Calculated properties

* LaZn4 [Cmcm], (100) surface, 12.5 Å film: HISS (remark: doubtful) electronic density of states near the Fermi level (within about 0.2 eV) 0.460 states/eV per atom
* barium manganese iron phosphide (BaMnFeP2) [I-4m2, tetragonal], (100) surface, t_film = 3.8 Å: r²SCAN electronic density of states near the Fermi level (within about 0.2 eV) 0.325 states/eV per atom, spin polarization near E_F 41.01 %, highest spin magnetic moment among all atomic sites 3.702 μB
* TiMoSi [Pnma], (001) surface, 4.0 Å film: GGA-PBEsol electronic density of states near the Fermi level (within about 0.2 eV) 0.847 states/eV per atom
* Fe4Co intermetallic [Fmmm, orthorhombic], (010) surface, t_film = 7.9 Å: optB88-vdW electronic density of states near the Fermi level (within about 0.2 eV) 1.058 states/eV per atom, spin polarization near E_F -18.29 %, highest spin magnetic moment among all atomic sites 2.707 μB
* Y4ZnAl intermetallic, (101) slab, thickness ~10 Å, Lu replacing the outermost Y atoms: GGA-PBEsol electronic density of states near the Fermi level (within about 0.2 eV) 1.101 states/eV per atom
* Au2ZnAl2 intermetallic [Pmmn, orthorhombic]: optB88-vdW electronic density of states near the Fermi level (within about 0.2 eV) 0.230 states/eV per atom
* Sc5IrPt4 intermetallic [P4/mmm, tetragonal], (101) surface, t_film = 12.8 Å: HSE (remark: doubtful) electronic density of states near the Fermi level (within about 0.2 eV) 0.372 states/eV per atom
* Sc5SnBi4 intermetallic [I4/m, tetragonal], (100) surface, t_film = 9.4 Å: LDA electronic density of states near the Fermi level (within about 0.2 eV) 0.506 states/eV per atom
* ordered Mg0.8Zn0.2Cu [P4/mmm, tetragonal], (110) surface, t_film = 4.4 Å: HSE (remark: doubtful) electronic density of states near the Fermi level (within about 0.2 eV) 0.372 states/eV per atom
* CoSe2 [C2/m], (001) surface, 8.0 Å film: HSE electronic density of states near the Fermi level (within about 0.2 eV) 0.277 states/eV per atom
* lanthanum cobalt silicide (La2CoSi) [R3m, rhombohedral], (11-20) surface, t_film = 10.1 Å: HISS electronic density of states near the Fermi level (within about 0.2 eV) 0.427 states/eV per atom
* copper silicide (Cu3Si2) [R-3m, rhombohedral]: HISS electronic density of states near the Fermi level (within about 0.2 eV) 0.210 states/eV per atom
* CoCuAl5 intermetallic [R3m, rhombohedral]: r²SCAN electronic density of states near the Fermi level (within about 0.2 eV) 0.353 states/eV per atom, spin polarization near E_F -18.94 %, highest spin magnetic moment among all atomic sites 1.084 μB
* V8Pt intermetallic [I4/mmm, tetragonal], (101) surface, t_film = 11.4 Å: GAM electronic density of states near the Fermi level (within about 0.2 eV) 1.188 states/eV per atom
* Pt8Ga [I4/mmm], (110) surface, 11.7 Å film: r²SCAN electronic density of states near the Fermi level (within about 0.2 eV) 0.988 states/eV per atom
* magnesium nickel silicide (MgNiSi) [Pnma, orthorhombic], (110) surface, t_film = 10.1 Å: HSE electronic density of states near the Fermi level (within about 0.2 eV) 0.345 states/eV per atom